First-principles data

Crystal & Space group & Case & Functional & Remark & Result & expt. \\
\hline
LN-type zinc metastannate & - & +2% uniaxial strain along [11-20] & PBE0@PBE & - & calculated lowest direct band-gap energy E_dir 3.711 eV & unstrained ZnSnO3 (R3c): band gap = 3.4 eV \\
Na2CO3 & C2/m & +3.6% biaxial strain in the (100) plane, other dimensions held & HSE06@PBE & - & calculated lowest direct band-gap energy E_dir 5.382 eV & - \\
Ba4TiSnO8 & C2/m & - & LDA & - & volume per atom 15.4 Å³/atom & - \\
tantalum tungsten molybdenum selenide (TaW2MoSe8) & Pmm2 & +2% biaxial strain in the (010) plane & PBE+D3(BJ) & doubtful & density of states within about 0.4 eV of the Fermi energy 0.251 states/eV per atom & - \\